{"formula": "NbWC", "sg": "R3m, No. 160", "case": "using the WMoC cell parameters", "xc": "DFT (PBEsol)", "mean distance to the closest neighbouring atom [Å]": 2.097, "Nb-site bond length averaged over the 3 nearest neighbours [Å]": 2.129}
{"formula": "In2Ru3Mn3C2", "sg": "P4mm, No. 99", "case": "applied [001]–[110] shear of +1.2%", "xc": "DFT (PBEsol)", "mean distance to the closest neighbouring atom [Å]": 2.132, "shortest center-to-vertex distance in the Ru coordination polyhedron [Å]": 1.976, "longest Ru bond length in the first coordination shell [Å]": 2.087}
{"formula": "Ge2BiGaTe5", "sg": "P3m1, No. 156", "case": "under uniaxial strain of +3% in the [1-100] direction", "xc": "r2SCAN+rVV10", "remark": "doubtful: the cells may differ in a second way, such as a distortion that only some of them made, so their differences needn't come from the stated change", "mean distance to the closest neighbouring atom [Å]": 2.843, "shortest center-to-vertex distance in the Ga coordination polyhedron [Å]": 2.727, "longest Ga bond length in the first coordination shell [Å]": 3.629, "average lateral strain [%]": -0.735}
{"formula": "SnPdNi2", "sg": "Fm-3m, No. 225", "case": "using the Ni2CuSn cell parameters", "xc": "DFT (PBEsol)", "mean distance to the closest neighbouring atom [Å]": 2.554, "Pd-site bond length averaged over the 8 nearest neighbours [Å]": 2.554}